First-principles data

Zr6PdIn (#139), (100)-oriented surface, thickness t = 6.6 Å
functional: DFT-PBEsol
electron work function: 3.89 eV

bismuth tribromide (#148)
functional: PET-OMAD-S+D3(BJ) (machine-learned potential)
elastic stiffness coefficient c44: 7.90 GPa
ν (Hill average): 0.282

Sc3P2 (#62)
functional: MS-B86bl
N(E) within ~0.4 eV of EF: 0.677 states/eV per atom

Cd3ZnSSe3 (#38), Al incorporated on the Zn sublattice (Al_Zn), sublattice concentration 1/4
functional: SevenNet-0 (machine-learned potential)
substitution energy: -0.61 eV

CaRh2Ge2 (#129), neutral missing Ca atom (v_Ca), 30 atoms per supercell, pure elements as reference
functional: SG4
remark: doubtful: it includes the strain energy of another functional's geometry
formation energy E_f: 3.61 eV

TiAu2 (I4/mmm)
functional: PBEsol+DMFT
maximum dynamically screened moment of a d shell in the paramagnetic state: 0.423 μB
maximum instantaneous local moment of a d shell: 1.686 μB

dicopper tin trisulfide (#43), (010)-oriented surface, thickness t = 5.7 Å
functional: PET-OMat-S (machine-learned potential)
γ_surf: 0.40 J/m^2

NbW2Mo, (010) film, about 9 Å thick (on the ordered crystal's own axes)
functional: rev-vdW-DF2
electron work function: 4.90 eV

Zr2Ru12Si7 (#174)
functional: DFT-r2SCAN
lattice constant a: 9.445 Å
lattice parameter c: 3.887 Å

In3Ga2AsSb4 (#44), (100)-oriented surface, thickness t = 8.9 Å
functional: HISS
electron affinity (EA): 3.86 eV

PtF4 (I41md)
functional: HSEsol
calculated bandgap: 3.40 eV

Hg2Zn4S3Se3 (#1), neutral missing Zn atom (v_Zn) (site 1 of 4), 24 atoms per supercell, pure elements as reference
functional: PET-OMat-S (machine-learned potential)
formation energy E_f: 3.30 eV

InCrS3, freestanding sheet
functional: HSEsol
ionization energy: 6.91 eV

CrPt6Ga (#123), Cd incorporated on the Ga sublattice (Cd_Ga), sublattice concentration 1/4
functional: DFT-r2SCAN
lattice constant a: 3.916 Å
lattice parameter c: 7.831 Å
doped-site bond distance d_avg, averaged over the 12 nearest neighbours: 2.821 Å
lattice volume change on a per-atom basis: 0.871 %

CoAl3 (#194), (0001)-oriented surface, thickness t = 15.0 Å
functional: r2SCAN+rVV10
N(E) within ~0.2 eV of EF: 0.473 states/eV per atom

Sr2RuCuO6 (#87), (100)-oriented surface, thickness t = 7.9 Å
functional: DFT-r2SCAN
net spin moment: 0.23 μ_B/atom

Ba2SnTe3 (#164), (11-20)-oriented surface, thickness t = 4.8 Å
functional: HISS+SOC
calculated minimum vertical band gap: 2.379 eV

Nb2Te (#129), I incorporated on the Te sublattice (I_Te), sublattice concentration 1/8
functional: vdW-DF3-opt1
N(E) within ~0.4 eV of EF: 0.718 states/eV per atom

CaRh3Sn2 (#183)
functional: r2SCAN+SOC
N(E) within ~0.4 eV of EF: 0.475 states/eV per atom

TiClI2 (#40), Hf incorporated on the Ti sublattice (Hf_Ti), sublattice concentration 1/8
functional: DFT-HSE06
remark: doubtful: the cells may be in different spin or electronic states, so their differences needn't come from the stated change
net magnetic moment of the simulation cell (spin only): 2 μB
largest on-site spin moment: 1.113 μB

Y6As2PTe3 (P-1)
functional: DFT-r2SCAN
lattice constant a: 4.173 Å
lattice constant b: 8.546 Å
lattice parameter c: 9.517 Å

Y5Te (#123), P incorporated on the Te sublattice (P_Te), sublattice concentration 1/4
functional: DFT-r2SCAN
lattice constant a: 3.835 Å
lattice parameter c: 12.41 Å
doped-site bond distance d_avg, averaged over the 8 nearest neighbours: 3.107 Å
lattice volume change on a per-atom basis: -1.729 %

HfTiZr8In2 (C2/m)
functional: TM
remark: doubtful: it includes the strain energy of another functional's geometry
ΔHf: -0.14 eV atom⁻¹

Nb2Tl5S4Cl9 (#71), Sn incorporated on the Tl sublattice (Sn_Tl) (6-fold site), sublattice concentration 1/10
functional: optB88-vdW
substitution energy: 1.48 eV

LiFeO3 (#1), neutral missing Li atom (v_Li) (site 2 of 2), periodic cell with 30 atoms
functional: PBEsol+DMFT
remark: not the ground state
maximum dynamically screened moment of a d shell in the paramagnetic state: 2.736 μB
maximum instantaneous local moment of a d shell: 3.023 μB

SrPtCuZn (#160), Hg incorporated on the Zn sublattice (Hg_Zn), sublattice concentration 1/8
functional: DFT-PBEsol
remark: doubtful
N(E) within ~0.4 eV of EF: 0.377 states/eV per atom

Mg3SbAs5 (#9)
functional: DFT-r2SCAN
cell volume per atom: 22.8 Å³ per atom

HfV2O6 (#12)
functional: r2SCAN+rVV10
calculated energy separation between the highest filled and lowest empty states: 0.719 eV

ZrSnTe4 (#74), (110)-oriented surface, thickness t = 11.2 Å
functional: HSEsol
remark: doubtful: this k-mesh is coarse for a metal
ionization energy: 5.76 eV

KAuCl2 (C2/m), (100) surface, 16.3 Å film
functional: WC
ionization energy: 6.39 eV

CoNi5Cu4 (#123), Zn incorporated on the Cu sublattice (Zn_Cu) (site 2 of 2), doped with 25% zinc
functional: DFT-r2SCAN
N(E) within ~0.4 eV of EF: 0.883 states/eV per atom
spin polarization ratio near the Fermi energy: -38.56 %
net magnetic moment of the simulation cell (spin only): 3.55 μB
largest on-site spin moment: 2.051 μB

HfZr4TiN6 (#156)
functional: MS0
N(E) within ~0.4 eV of EF: 0.331 states/eV per atom